{"formula": "bare Cu(111) surface", "case": "surface Cu atom (bonded to 9 Cu, and to N of the adsorbate; 0.1 Å above the adsorbate-free surface's top heavy atom) beside intact adsorbed NH3, surface coverage 1.14 nm⁻²", "xc": "PBEsol ΔSCF on r2SCAN+rVV10 geometries", "Cu 2p3/2 core-level binding energy relative to EF (calibrated against one experimental peak) [eV]": 932.55, "ΔBE(Cu 2p3/2) vs. the substrate peak [eV]": -0.27}